Within HSE06 (partly with r²SCAN force constants) + T-matrix and Boltzmann transport, vanadium at the C position in 3C-SiC (space group F-43m, no. 216) (charge state +1, 2 unpaired electrons, off-site V resembling a vacancy-interstitial pair, free-carrier scattering neglected, defect concentration 1 × 10²⁰ cm⁻³) (remark: the same calculation in r2SCAN missed its lab check on dopants that give free carriers; the defect's scattering is probably a little low; leaves out scattering by the defect's spin or reorientation; may not be converged in the phonon mesh) is found to have a phonon thermal conductivity at 300 K with defect-induced force-constant changes but no mass difference of 172 W/(m K).
Within HSE06 (partly with r²SCAN force constants) + T-matrix and Boltzmann transport, Ag at the Ga position in ZnInGaO₄ (space group R3m, no. 160) (ordered structure, neutral charge state, defect concentration 1×10²⁰ cm⁻³) (remark: the same calculation in r2SCAN missed its lab check; the real, disordered material conducts heat much less well) is found to have a κ_lat perpendicular to c at 300 K of 21.7 W/(m K) and a phonon thermal conductivity parallel to the c-axis at T = 300 K of 15.9 W/(m K).